## trigonal CsW$_3$Cl$_9$ (P$\bar{3}$), under biaxial strain of -1.6% in the (0001) plane
optB88-vdW results
remark: doubtful: the average over energy may be far from the value at the Fermi level itself, and can even change the other way
average DOS within approximately ±0.4 eV of the Fermi level: 0.358 states/eV per atom

## Zr3CN2 (C2/m), on the lattice of Ti3CN2
optB88-vdW results
average DOS within approximately ±0.4 eV of the Fermi level: 0.229 states/eV per atom

## trigonal MgCdSn$_4$O$_6$ (P3m1), using the MgCdZn$_4$O$_6$ cell parameters
GGA-PBEsol results
average DOS within approximately ±0.4 eV of the Fermi level: 0.147 states/eV per atom

## Fe5NiO8 (R-3m), -0.5% biaxial strain in the (0001) plane
GGA-PBE results
remark: not the ground state; doubtful
average DOS within approximately ±0.4 eV of the Fermi level: 1.317 states/eV per atom
highest spin magnetic moment among all atomic sites: 3.395 μ_B
strain energy per atom: 28.61 meV atom⁻¹

## Ru4Ir3 (P3m1), +1.5% uniaxial strain along [11-20], other dimensions held
LDA results
average DOS within approximately ±0.4 eV of the Fermi level: 0.896 states/eV per atom

## Cd6SeTe5 (P-3m1)
PBEsol+D3 results
remark: doubtful
average DOS within approximately ±0.4 eV of the Fermi level: 0.303 states/eV per atom

## MoGe2 (Pnma)
GGA-PBE results
average DOS within approximately ±0.4 eV of the Fermi level: 0.142 states/eV per atom

## WGeSi (Ibam), +2.4% uniaxial strain along [010], other dimensions held
GGA-PBEsol results
average DOS within approximately ±0.4 eV of the Fermi level: 0.201 states/eV per atom
strain energy per atom: 10.47 meV atom⁻¹
uniaxial stress (tension positive): 9.740 GPa